[r2SCAN on HSE06 geometries] alpha-Al2O3 [R-3c], defect pair of Ca substituting for Al and an interstitial Cu atom, charge +2, spin 1, about C1 symmetry, nucleus: O with 4 Al at 1.90 to 2.13 Å and 1 Cu at 1.92 Å, 1.92 Å from the atom with the most spin (remark: the sign means little, as η is near 1): quadrupole coupling eQVzz/h of ¹⁷O = -3.38 MHz
[r2SCAN on HSE06 geometries] monoclinic HfO2 [P21/c], defect pair of Ca substituting for Hf and W substituting for Hf, charge -1, spin 1/2, about C1 symmetry, nucleus: O with 1 W at 1.94 Å and 2 Hf at 2.14 to 2.16 Å, 1.94 Å from the atom with the most spin: quadrupole coupling eQVzz/h of ¹⁷O = -2.49 MHz, net spin on the atom (in its Voronoi cell) = 0.031 electrons